DFT results

Q: What does HSE06 give for Cu at the Ga position in wurtzite GaN [P6_3mc] (charge -1, spin 1/2, about Cs symmetry, nucleus: N with 3 Ga at 1.90 to 1.92 Å and 1 Cu at 2.04 Å, 2.04 Å from the atom with the most spin, mean of 2 alike)?
A: The ¹⁴N HFC principal value Aii (lowest in magnitude) is 1.82 MHz, the nitrogen-14 hyperfine interaction tensor eigenvalue with the middle absolute value is 2.22 MHz, the A(¹⁴N) principal value (largest in magnitude) is 8.12 MHz and the part of the ¹⁴N hyperfine constant a_iso due to core-electron spin polarization is -1.69 MHz.

Q: What does HSE06 (relaxed in HSE06) + transition-state theory with r²SCAN prefactors give for O-vacancy defect in a-In-Ga-Zn-O of metal composition In:Ga:Zn = 2:1:3 (atomic) (sample average) (remark: a learned potential made the glass; not checked against measurements)?
A: The activation energy for defect diffusion (charge +2, 100–400 °C) is 1.39 eV.

Q: What does r²SCAN+rVV10 give for an unsaturated bond on a Si atom bonded to three C atoms, close to the interface of SiO2 on 4H-SiC(1-100) (0.2 Å into the 4H-SiC from interface 1, total charge 0, reaction: Si• + H2 → Si-H + H) (remark: one path at one site in one model; the end was held apart, and is no minimum; the same calculation in HSE06 missed its lab check)?
A: The reaction energy, ΔE is 0.89 eV.

Task: estimate the HSE06-D3(BJ)//r²SCAN+rVV10 result for the etch step (*O)3Si(CH3) + HCl(g) → (*O)3SiCl + CH4(g) (HCl replacing CH3) on amorphous SiO2 slab with 4.1 Si-bound CH3 groups per nm² of surface (Si site with initial Si-O bond lengths of 1.61, 1.64 and 1.66 Å and Si-C of 1.84 Å, cleavage of the 1.84 Å bond, 1.45 nm² surface cell) (remark: one patch of a glass that a learned potential made; one site of one small amorphous model).
Answer: calculated E_gap (thin slab, incl. surface states, before reaction) 6.96 eV, position of the slab's highest filled level prior to reaction, with the vacuum level set to zero -7.94 eV, E_LUMO − E_vac of the slab before reaction -0.98 eV and calculated transition-state bandgap of the thin slab with surface states 5.99 eV

Task: estimate the PBEsol on rescaled r²SCAN geometries result for a freestanding 1.21-nm-diameter nanowire oriented along the [100] direction of TiSi2 [Fddd] (a shortest and c longest, Ti13Si26 per period, 39 atoms in total) (remark: partly reconstructed from the ideal cut).
Answer: electronic density of states at the Fermi energy, N(EF) 0.564 states/(eV atom)

Task: estimate the r²SCAN on r²SCAN+rVV10 geometries result for a surface O atom (bonded to 3 Zr; 0.9 Å below the surface's top heavy atom; one of 6 alike) of bare monoclinic-phase ZrO2 (-111) substrate.
Answer: atoms-in-molecules (AIM) charge on O in the ground state -1.31 e, Bader charge of O with the core hole (hole charge included) -0.81 e and spread of initial-state O 1s binding-energy shifts over like sites (maximum minus minimum) 0.20 eV

Q: What does optB88-vdW//rev-vdW-DF2 give for the reaction Mo((CH3)3CNH)((CH3)3CN)(NH2)* → Mo((CH3)3CNH)((CH3)3CN)(NH)* + H* on Mo/N-terminated β-Mo2N(001) (remark: this method puts whole depositions too far uphill; the program warned about an electronic state)?
A: The reaction energy at infinite separation of the adsorbed species is -0.07 eV.

Task: estimate the HSE06 (relaxed in HSE06) result for O-site N in amorphous Ga-Zn mixed oxide ([Ga]:[Zn] = 2:1) (site: O, original bonds: O–Ga 1.83 Å, O–Ga 1.94 Å, O–Zn 2.09 Å) (remark: a learned potential made the glass; not checked against measurements, and a related check on crystals missed; one site in one model).
Answer: (0/-) defect level below the bottom of the conduction band 1.42 eV and acceptor ionization energy (0/-) 1.91 eV

Q: What does transition-state theory on optB88-vdW//r²SCAN+rVV10 give for tetraisopropoxohafnium adsorbed on beta-Si3N4 (0001) with 6.0 OH and 6.0 NH groups per nm² (1.50 nm² periodic slab model) (remark: not checked against measurements; the slab has a lower form)?
A: The Arrhenius desorption activation energy of the intact molecule at 250 °C is 1.78 eV, the log10 of the first-order rate constant for molecular desorption in s⁻¹ at 150 °C is 0.4, the log10 of the first-order rate constant for molecular desorption in s⁻¹ at 250 °C is 4.5, the log10 of the first-order rate constant for molecular desorption in s⁻¹ at 350 °C is 7.2 and the log10 of the first-order rate constant for molecular desorption in s⁻¹ at 450 °C is 9.2.

Q: What does r²SCAN+rVV10 give for the etch step HBr(g) → Br (on 1 Zn) + H (on 1 O) (HBr splitting its H-Br bond, starting over Zn and O) on bare wurtzite ZnO(10-10) (1.34 nm² cell) (remark: not checked against measurements)?
A: The reaction energy from separated reactants to product is -2.29 eV and the energy of the same dissociation (from the separated reactants to its lowest product found, which may be bonded otherwise than in the equation) is -2.45 eV.

Q: What does r²SCAN + T-matrix and Boltzmann transport give for interstitial Si in zinc-blende InAs [F-43m] (charge +2, no free-carrier scattering, 1e20 defects/cm³) (remark: this method missed its lab check on dopants that give free carriers; the defect's scattering is probably a little low; the host's gap nearly or wholly closes in this functional)?
A: The ⟨τph-def⁻¹⟩ at 0.5 THz is 0.027 ns⁻¹, the ⟨τph-def⁻¹⟩ at 1 THz is 2.0 ns⁻¹, the ⟨τph-def⁻¹⟩ at 1.5 THz is 51 ns⁻¹ and the ⟨τph-def⁻¹⟩ at 2 THz is 86 ns⁻¹.

Q: What does HSE06 ΔSCF give for an O atom (bonded to 1 Zr at 2.08 Å and 2 Hf at 2.10 to 2.23 Å; 1.9 Å into the orthorhombic Hf0.5Zr0.5O2 from the interface) in a stack of orthorhombic-phase (100) Hf0.5Zr0.5O2 on top of a-SiO2 (remark: atoms' shifts narrowly missed their lab check; one small model of the interface; the alloy is an ordered stand-in)?
A: The O 1s XPS chemical shift referenced to the mean line in the interior of the orthorhombic Hf0.5Zr0.5O2 is 0.02 eV.

Task: estimate the RPBE on rescaled r²SCAN geometries result for F hopping between interstitial positions in Ir [Fm-3m] (remark: not checked against measurements).
Answer: Em (3D diffusion, without ZPE) 1.26 eV and Em for 3D diffusion (incl. r2SCAN ZPE) 1.23 eV

Task: estimate the PBEsol on r²SCAN geometries result for substitutional tin on an titanium site in a-TiN (average over sites) (remark: not checked against measurements; a learned potential made the glass; sites were chosen for an easy hop of the host's atom).
Answer: energy barrier for hopping into an adjacent Ti vacancy 0.69 eV

Q: What does r²SCAN+rVV10 give for the band of the bend of SiH bonded to three Si (4 modes per cell) at the reacting site before the step GeH3* → GeH* + H2(g) (at two bonded surface atoms (Si-GeH3 and Si-H)) on otherwise H-covered Si(110) (1.3 nm² cell)?
A: The ω_harm (lowest mode of the band) is 611 1/cm and the highest harmonic normal-mode frequency within the band is 654 1/cm.

Task: estimate the PBE0-D3(BJ) on r²SCAN+rVV10 geometries result for the reaction Al-O + HF → Al-F + H-O of one molecule with one Al-O bond in glassy Al2O3 (at a typical 1.79 Å bond making Al–O–Al angles of 125° and 134°, target Al bonded to 4 O, leaving O to 3 Al) (remark: a learned potential made the glass).
Answer: calculated band gap Eg at Γ of the pristine host (no molecule present) 6.29 eV

Task: estimate the rev-vdW-DF2 result for an ordered monolayer of the phosphonic acid C10H6F17O3P (R-PO(OH)2 → RPO3H* + ½ H2, R = 1H,1H,2H,2H-perfluorodecyl) on pristine Ta(110) (surface density 2.61 molecules per nm², 1 in each cell) (remark: this kind of calculation missed its lab check; such tilts were far too large).
Answer: angle between the chain axis and the surface normal 50 degrees

Q: What does CCSD(T)//ωB97X-D3(BJ) give for the gas-phase ion-pair formation e⁻ + ScMe2 → ScMe⁺ + CH3⁻ + e⁻ (remark: not checked against measurements)?
A: The thermochemical reaction threshold ΔE(0 K) is 8.90 eV.

Task: estimate the DD-RSH-CAM result for Ar in an interstitial position in ZnInGaO4 [R3m] (remark: the carriers may be the host's own; a lower state may be missing; this method missed its lab check).
Answer: most positive stable charge state 2 e and lowest stable charge state 0.00 e

Q: What does r²SCAN give for Co substituting for Cd at an intrinsic stacking fault (ISF) on (111) in CdTe [F-43m] (charge state 0)?
A: The QTAIM charge of Co in the site adjacent to the fault plane is 0.64 e, the nearest-neighbour distance of Co at the site closest to the fault plane is 2.637 Å, the Bader charge of Co far from the fault is 0.64 e, the Co nearest-neighbour distance far from the fault plane is 2.636 Å and the relaxation volume Ω_rel in the bulk-like region distant from the fault is -19.0 Å3.

Q: What does r²SCAN give for a Zn atom (bonded to 4 O; 2.50 Å from the defect) at an O vacancy holding two H (charge +2; as one H on metal and a hydroxyl; the missing O was bonded to 1 In and 3 Zn; nearest metals Zn at 1.9 Å, Zn at 2.0 Å, Zn at 2.4 Å, In at 2.6 Å and Ga at 3.1 Å) in amorphous In-Ga-Zn-O (In:Ga:Zn = 1:1:4) (remark: such values missed their lab check; a learned potential made the glass)?
A: The ⁶⁷Zn quadrupole coupling C_Q (eQV_zz/h) is -20.0 MHz and the asymmetry parameter of the nuclear quadrupole interaction is 0.57.

Task: estimate the PBE0-D3(BJ)//ωB97X-D3(BJ) result for the RuCl⁺ + NH2 + 2e⁻ channel in electron ionization of gas-phase RuCl(NH2) (remark: not checked against measurements).
Answer: thermochemical reaction threshold ΔE(0 K) 11.21 eV

Q: What does r²SCAN+rVV10 give for m-Hf0.5Zr0.5O2 (space group P21/c) with substitutional Al at 3.12% and Sc at 3.12% of cation sites plus charge-compensating vacancies at 1.56% of O sites (stress-free, Hf15Zr15AlScO63 SQS supercell, one configuration)?
A: The mean atomic charge of Al from Bader analysis is 2.59 e, the mean atomic charge of Hf from Bader analysis is 2.72 e, the mean atomic charge of Zr from Bader analysis is 2.68 e, the mean atomic charge of Sc from Bader analysis is 2.12 e and the mean atomic charge of O from Bader analysis is -1.36 e.

Q: What does PBEsol give for an α-In2Se3-type monolayer of Ga2S3 in its polar form (the polar form is taken with its fourfold metal below and sixfold above, in an applied vertical field D/ε0, positive upward, atoms held fixed) (remark: not checked against measurements)?
A: The frozen-ion polarizability normal to the layers per area divided by the vacuum permittivity ε_0 (slope of potential jump vs. field) is 7.48 Å.